DFT results

Formula & Symmetry & Functional & Formation energy [eV/atom] \\
\hline
YHf2Rh3 & P4/mmm & HSE06 & -1.1 \\
tetragonal Hf2CB & I4_1/amd, #141 & GGA-PBEsol & -0.7 \\
rhombohedral Ta2GaC & R3m, #160 & GGA-PBEsol & -0.6 \\
rhombohedral Cu4Ni2Sn3Sb3 & R32, #155 & optB86b-vdW & -0.1 \\
LiLa2C3O9F & P-6m2 & LDA & -2.7 \\
trigonal SnIn4Te7 & P-3m1, #164 & r2SCAN+rVV10 & -0.4 \\
tetragonal Rb2CdF2Br2 & I4/mmm, #139 & HSE06 & -2.1 \\
rhombohedral YSc2AlN4 & R3m, #160 & r²SCAN & -1.9 \\